CH2CH adsorbed on Sc/Si-terminated ScSi(010) (axes c < a < b); rev-vdW-DF2; shortest interfacial C–Sc bond, adsorbate C to surface Sc: 2.32 angstrom; longest C-H bond length in the adsorbate: 1.11 angstrom; C-C bond length of the adsorbed species: 1.36 angstrom
Al(CH₃CH(CH₂)CH₃)2(2,4-pentanedionate) adsorbed on a (111)-oriented Al₃Sc substrate with a mixed Al/Sc terminating layer, acac: acetylacetonate; rev-vdW-DF2; shortest interfacial C–Sc bond, adsorbate C to surface Sc: 2.65 angstrom; shortest interfacial H–Sc bond, adsorbate H to surface Sc: 2.19 angstrom; shortest interfacial C–Al bond, adsorbate C to surface Al: 2.41 angstrom; shortest interfacial O–Al bond, adsorbate O to surface Al: 1.92 angstrom; longest Al-C bond length in the adsorbate: 1.99 angstrom; length of the longest C-C bond within the adsorbed species: 1.55 angstrom